{"formula": "ScMoO4", "sg": "C2/m", "xc": "hybrid DFT (HSE06)", "calculated min. direct gap [eV]": 1.99}
{"formula": "(110)-oriented Ba4GeAs4 surface", "sg": "P-43n", "xc": "r²SCAN+rVV10", "E_surf [J/m^2]": 0.9}
{"formula": "Bi7AlGe6O24", "sg": "R3", "xc": "r²SCANh", "calculated energy gap [eV]": 4.8}
{"formula": "CaGe2O5", "sg": "Pbam", "case": "start: r²SCAN", "xc": "G₀W₀@r²SCAN", "G0W0-corrected r2SCAN minimum direct band gap [eV]": 5.86, "energy difference between the lowest direct and fundamental quasiparticle gaps (G₀W₀, r²SCAN starting point) [eV]": 0.00}
{"formula": "Mg4RhAg3", "sg": "P4/mmm", "xc": "DFT (r2SCAN)", "volumetric mass density [g/cm^3]": 6.35, "decomposition energy ΔE_d (compound minus competing phases) [meV atom⁻¹]": 1, "E_coh [eV per atom]": 2.91, "DOS at E_F [per eV per atom]": 0.28}
{"formula": "(110)-oriented Mn2ScO5 surface", "sg": "Cmcm", "xc": "DFT (r2SCAN)", "ionisation energy [eV]": 4.7}
{"formula": "ZrAgZn", "sg": "P63/mmc", "case": "(10-10) surface", "xc": "DFT (r2SCAN)", "E_surf [J/m^2]": 1.8}
{"formula": "Na8Tl7Ni8SbF48", "sg": "P3", "xc": "hybrid DFT (HSE06)", "heat of formation [eV per atom]": -2.3}